Simulation summary

crystal	symmetry	system	functional	remark	result
β-Si$_{3}$N$_{4}$	-	O–Ge complex (ON–GeSi), charge -1, on the N site with 3 Si at 1.73 Å, atom: Ge with 3 N at 1.95 to 2.01 Å, part of the defect	HSE06 ΔSCF on r2SCAN geometries	such values missed their lab check	ΔE$_{B}$(Ge 2p) relative to Ge_Si (q = 0) -2.30 eV
Si	#227	V_Si at a 90° Shockley partial, Burgers vector 1/6⟨112⟩, line along ⟨110⟩, glide plane (111), core structure: glide set, with the double-period reconstruction, one defect per 15.4 Å of line	dielectric-dependent r2SCAN hybrid on r2SCAN geometries	the same calculation in r2SCAN missed its lab check	defect–dislocation binding energy for q = 0, positive for attraction 2.12 eV
CaCu$_{4}$In	#216	-	PBEsol	not checked against measurements	ballistic conductance per unit area across the (001) plane 0.613 ×10¹⁵ S/m²; ballistic conductance per unit area across the (110) plane 0.665 ×10¹⁵ S/m²; ballistic conductance per unit area across the (111) plane 0.656 ×10¹⁵ S/m²; direction-averaged specific Sharvin conductance 0.647 ×10¹⁵ S/m²
gas-phase dissociative ionization e⁻ + HfF4(SMe2) → HfF3(SMe2)⁺ + F + 2 e⁻	-	-	B2GP-PLYP-D3(BJ)//ωB97X-D3(BJ)	not checked against measurements	E$_{th}$ (thermochemical, 0 K) 12.65 eV
reaction Cu(iPr-amd)* → Cu(CH3CH(CH2)NC(CH3)NCH(CH3)CH3)* + H* on Al-terminated θ-CuAl2(001)	-	iPr-amd: N,N'-diisopropylacetamidinate	harmonic transition-state theory on r2SCAN+rVV10//rev-vdW-DF2	the same calculation in rev-vdW-DF2 missed its lab check on barriers	lg(k$_{fwd}$/s⁻¹) at 200 °C -1.6; lg(k$_{fwd}$/s⁻¹) at 300 °C 0.8; lg(k$_{fwd}$/s⁻¹) at 400 °C 2.5; log10 of the reverse reaction rate per site in s⁻¹ at unit coverages and 300 °C 2.8; log10 of the reactive sticking probability at 300 °C 0.0
WSi$_{2}$ thermal ALD with alternating WO$_{2}$Cl$_{2}$ and SiH$_{3}$Cl pulses, WO$_{2}$Cl$_{2}$ first, on Si-terminated tetragonal WSi$_{2}$(112)	-	doses: 10 Pa for 2 s then 100 Pa for 10 s, with 5 s purges	a mean-field microkinetic model on rev-vdW-DF2 (worse than guessing on published processes)	this model missed its lab check; some by-products' volatility is assumed; saturation is unsure, as dense layers rebuild the surface; no growth of WSi2, with solid SiO2 favoured; that may be false, as this functional puts deposition too far uphill	net Si growth per cycle at 200 °C 0.00 atoms/nm²; net W growth per cycle at 200 °C 0.00 atoms/nm²; net Si growth per cycle at 300 °C 0.00 atoms/nm²; net W growth per cycle at 300 °C 0.00 atoms/nm²; net Si growth per cycle at 400 °C 0.00 atoms/nm²; net W growth per cycle at 400 °C 0.00 atoms/nm²
Ru(0001) slab with an ordered (2×2) overlayer of O adatoms in threefold hcp positions (¼ monolayer)	-	C atom (bonded to 3 H and Si; C-Si 1.86 Å; one of 4 alike) of intact adsorbed SiMe3(NHSiMe3), at a coverage of 0.99/nm²	RPBE ΔSCF on r2SCAN+rVV10 geometries	not checked against measurements; the hole is probably overscreened in this small cell	core-level C 1s binding-energy shift (relative to C bonded to 3 H and Si in gaseous SiMe3(NHSiMe3), after adding the adsorbate-free surface's work function) -0.23 eV
an O vacancy near the interface of HfO2/SiO2 on Si(001)	-	2.1 Å into the amorphous SiO2 from interface 2, the first interface of SiO2 with HfO2, at a site bonded to 2 Si, Fermi level at the VBM of Si, against O2 molecules	HSE06	one site in one model; not checked against measurements	E^f (q = 0) 5.14 eV
cubic ReO3	Pm-3m	r2SCAN structure	LAK	-	ballistic conductance per unit area across the (001) plane 0.496 ×10¹⁵ S/m²; ballistic conductance per unit area across the (110) plane 0.588 ×10¹⁵ S/m²; ballistic conductance per unit area across the (111) plane 0.618 ×10¹⁵ S/m²
Co(acac)2 adsorbed on Co/Si-terminated CoSi(100)	-	acac: acetylacetonate	r2SCAN+rVV10//rev-vdW-DF2	the same calculation in rev-vdW-DF2 missed its lab check on binding energies; may be bound too weakly, as this method favours another spin; the slab's lower magnetic state isn't used	adsorption Gibbs free energy ΔG$_{ads}$(T, p) at T = 200 °C and p = 10 Pa, harmonic approximation -1.27 eV; adsorption Gibbs free energy ΔG$_{ads}$(T, p) at T = 300 °C and p = 10 Pa, harmonic approximation -0.95 eV; adsorption Gibbs free energy ΔG$_{ads}$(T, p) at T = 400 °C and p = 10 Pa, harmonic approximation -0.64 eV
gas-phase reaction SnClBr$_{2}$⁻ → SnClBr⁻ + Br	-	-	ωB97M-V//ωB97X-D3(BJ)	not checked against measurements	0 K dissociation energy 3.69 eV
amorphous form of InGaZnO$_{4}$	-	O atom (bonded to 1 In, 1 Ga and 2 Zn; 2.95 Å from the defect) at an O vacancy (charge 0; the missing O was bonded to 1 Ga and 2 Zn; nearest metals Zn at 1.8 Å, Zn at 2.4 Å, Ga at 3.5 Å, Zn at 3.6 Å and Zn at 3.6 Å)	LAK on r2SCAN geometries	such values missed their lab check; a learned potential made the glass; it may ionize in a larger cell; includes a lasting rearrangement of the glass	oxygen-17 quadrupolar coupling C_Q -2.28 MHz
TaN	P-6m2	WC-type structure, in shear on (11-22) along [-1-123], other stresses relaxed	r2SCAN	-	energy increase ΔE relative to the unsheared crystal at 1.4% shear strain 2.0 meV per atom; energy increase ΔE relative to the unsheared crystal at 3.5% shear strain 12.5 meV per atom; energy increase ΔE relative to the unsheared crystal at 7% shear strain 51.1 meV per atom; energy increase ΔE relative to the unsheared crystal at 10.5% shear strain 116.7 meV per atom; energy increase ΔE relative to the unsheared crystal at 14% shear strain 209.6 meV per atom; energy increase ΔE relative to the unsheared crystal at 17.5% shear strain 329.5 meV per atom
Rh$_{4}$Pb$_{5}$	#69	r2SCAN-optimized geometry with lattice parameters a < b < c	r2SCAN + spin-orbit coupling	-	average Fermi velocity 3.79 ×10⁵ m/s
reaction TiF4* + Si* → TiF3* + SiF* on Si-terminated C54-TiSi2(111) precovered with 8.8 Si per nm²	-	slab cell with a surface area of 1.36 nm²	RPBE//rev-vdW-DF2	this method puts whole depositions too far uphill	reaction energy with each species adsorbed separately 0.13 eV
Ru_4 cluster on TiN(111) with O at 100% of the next-layer N sites	-	putative global minimum, unreacted with the surface	r2SCAN+rVV10	this method missed its lab check; rests on an intact structure that is metastable against reacting with the surface; an idealized termination	fragmentation energy into adsorbed clusters of 2 and 2 atoms 3.47 eV
an extra Ni atom in amorphous Al2O3	-	charge +1, Fermi level at mid-gap, mean over cells' lowest sites	PBEsol on r2SCAN geometries	not checked against measurements; a learned potential made the glass; the glass settled further in some cells	E$_{sol}$ vs. bulk Ni 1.79 eV; formation energy with μ_Ni set to the energy of an isolated Ni atom -3.67 eV
an isolated pair of neutral O and Hg atoms	-	lowest electronic state found, relative to the separate atoms	scalar-relativistic Hartree-Fock	not checked against measurements	interatomic potential energy U(r) at r = 1.1 Å 44.32 eV; interatomic potential energy U(r) at r = 1.2 Å 27.46 eV; interatomic potential energy U(r) at r = 1.3 Å 17.04 eV; interatomic potential energy U(r) at r = 1.4 Å 10.71 eV; interatomic potential energy U(r) at r = 1.5 Å 6.956 eV; interatomic potential energy U(r) at r = 1.6 Å 4.593 eV
zinc-blende Si$_{0.5}$Ge$_{0.5}$	-	F–vacancy complex (F$_{i}$–Vac$_{Si}$), ordered alloy, total magnetic moment 1 μB for q = 0 and 2 μB for q = -1	DD-r2SCAN	the same atoms are lower as another defect; the spin is unsure; the carrier changes its orbital on the way; such barriers missed their lab check, and real ones can be far lower	Marcus electron-capture barrier, q = 0 0.42 eV; activation barrier for capture of a hole at charge -1, Marcus model 0.45 eV
MgO(100) at zero adsorbate coverage	-	reaction Mg(hfac)* + Hhfac(g) → Mg(hfac)2* + H* (on O) at a top Mg atom (originally bonded to 5 O), 1.41 nm² slab cell	ωB97M-V//r2SCAN+rVV10	not checked against measurements; a state may be metastable; crowded by its periodic images	reaction energy of the ligand's uptake -1.34 eV
reaction Rh(MeCp)(chd)* + O* → Rh(chd)* + cyclo[C(CH3)(O)CHCHCHCH]* on Rh(111)	-	chd: 1,3-cyclohexadiene	rev-vdW-DF2	this method puts whole depositions too far uphill	reaction energy with each species adsorbed separately -1.17 eV
Pca2_1 Hf$_{0.5}$Zr$_{0.5}$O$_{2}$ (011) slab in vacuum (8 cation layers)	-	polar axis along c, alternating Hf and Zr planes, 3 H$_{2}$O adsorbed per 37 Å² surface cell on each side	r2SCAN on r2SCAN+rVV10 geometries	not checked against measurements; includes the effect of the field from its faces' net charge	surface excess energy per unit area relative to the parent crystal and gaseous H$_{2}$O at 0 K, averaged over both sides -0.010 J m⁻²; formation energy relative to monoclinic P21/c bulk and gas-phase H$_{2}$O at 0 K 51.7 meV per cation
the aqueous cleavage of the Si-N bond of Si(NH2)F2-NHSiH3 (a cluster model of silicon nitride) by HF2⁻	-	3 further explicit waters, etchant at 1 mol/L, associative path	LC-ωPBE-D3(BJ)/SMD//B3LYP-D4	this method missed its lab check	ΔG(separated reactants → reactant complex) at 25 °C 29.9 kJ mol⁻¹; relative Gibbs energy of TS1 (Si-F bond forming and H transfer, 25 °C, separated reactants taken as zero) 38.5 kJ mol⁻¹; Gibbs free energy of the first intermediate (adduct) relative to the separated reactants at 25 °C -3.0 kJ mol⁻¹; Gibbs free energy of TS2 (2 H transfers) relative to the separated reactants at 25 °C 26.3 kJ mol⁻¹; ΔG(separated reactants → adduct Int2) at 25 °C -4.1 kJ mol⁻¹; relative Gibbs energy of the post-reaction complex (25 °C, separated reactants as zero) -84.5 kJ mol⁻¹
thermal ALD of RuSi on Ru/Si-terminated CsCl-type RuSi(110) from RuF5, then SiH3CH3	-	doses: 10 Pa for 2 s then 100 Pa for 10 s, with 5 s purges	a mean-field microkinetic model on rev-vdW-DF2 (worse than guessing on published processes)	this model missed its lab check; some by-products' volatility is assumed; saturation is unsure, as dense layers rebuild the surface; self-limited growth, off the film's composition, with solid C favoured; the outcome rests on a by-product's vapour pressure, which is very unsure	net Ru growth per cycle at 100 °C 5.2 atoms/nm²; net Si growth per cycle at 100 °C 0.026 atoms/nm²